Computed values

gaseous CH2NMe2, name: dimethylaminomethyl radical / binary-encounter-Bethe (BEB) theory on Hartree-Fock orbitals with an ωB97M-V threshold (remark: not checked against measurements) / electron impact energy at maximum σ$_{ion}$ 76 eV
amorphous SiO$_2$ with 4.1 OH/nm², reaction O-H* + Mo(cht)(CO)3 → O-Mo(CO)3(cht·H)* (Mo(cht)(CO)3 = tricarbonyl(cycloheptatriene)molybdenum), lateral cell area 1.45 nm², under 10 Pa of gas / transition-state theory on HSE06-D3(BJ)//r2SCAN+rVV10 (remark: r2SCAN+rVV10 missed its lab check on sticking probabilities; a lower path may exist; one patch of a glass that a learned potential made; the product can fall back, so it assumes a further step that takes 1 s; the slab has a lower form) / lg(r$_{net}$ / s⁻¹) per site, competing pathways excluded, T = 150 °C -1.8 / lg(r$_{net}$ / s⁻¹) per site, competing pathways excluded, T = 250 °C -4.1 / lg(r$_{net}$ / s⁻¹) per site, competing pathways excluded, T = 350 °C -5.7 / lg(r$_{net}$ / s⁻¹) per site, competing pathways excluded, T = 450 °C -6.8
LaRhZn (space group Pnma), r2SCAN-optimized geometry with lattice parameters b < a < c / r²SCAN / ballistic-limit conductance per cross-sectional area, current crossing the (001) plane 0.244 ×10¹⁵ S/m² / ballistic-limit conductance per cross-sectional area, current crossing the (100) plane 0.275 ×10¹⁵ S/m² / ballistic-limit conductance per cross-sectional area, current crossing the (010) plane 0.392 ×10¹⁵ S/m² / ballistic-limit conductance per cross-sectional area, current crossing the (110) plane 0.373 ×10¹⁵ S/m² / ballistic-limit conductance per cross-sectional area, current crossing the (101) plane 0.275 ×10¹⁵ S/m² / ballistic-limit conductance per cross-sectional area, current crossing the (011) plane 0.388 ×10¹⁵ S/m²
gas-phase dissociative ionization e⁻ + ZnEt(NH2) → Zn(NH2)⁺ + C2H5 + 2 e⁻ / r2SCAN-D4//ωB97X-D3(BJ) (remark: not checked against measurements) / thermodynamic threshold (T = 0 K) 10.88 eV
gaseous TeCl(OiPr) / PBE0-D3(BJ) / total dipole moment 2.24 D / E(HOMO) -6.27 eV / calculated HOMO-LUMO separation 4.12 eV / ZPE 260.0 kJ/mol / molar entropy under standard conditions of pressure, 298 K 393 J/(mol K) / harmonic wavenumber of the most intense infrared absorption 1137 cm⁻¹
gaseous AuH, name: gold monohydride / ωB97X-D3(BJ) / Au partial atomic charge (Hirshfeld) 0.05 e / H partial atomic charge (Hirshfeld) -0.05 e
free-standing ZrO$_2$ slab (parent phase: polar orthorhombic Pca21, orientation: (100), cation layers: 6), polar axis along c, 2 H$_2$O adsorbed on each surface per 26 Å² cell / one-shot HSE06 on r2SCAN+rVV10 orbitals and geometries (remark: this method missed its lab check; sensitive to the arrangement of H; the k-mesh can miss a band edge) / bulk-referenced ionization potential (average of the two surfaces) 7.04 eV
amorphous Ta2O5 with 4.7 OH per nm², reaction OH* + Hacac → acac* + H2O (Hacac = acetylacetone (enol)), 1.27 nm² cell, gas at 10 Pa / transition-state theory on rev-vdW-DF2//r2SCAN+rVV10 (remark: this method missed its lab check on sticking probabilities; one patch of a glass that a learned potential made; the slab has a lower form) / Arrhenius parameter E$_a$ for the rate constant from the adsorbed state at 250 °C 0.23 eV / decadic logarithm of the rate coefficient in s⁻¹ for reaction out of the adsorbed state at 250 °C 10.5 / log k$_b$ (base 10, backward reaction, s⁻¹) at 250 °C 12.9 / log10 γ (γ = reaction probability per collision) at 250 °C 0.0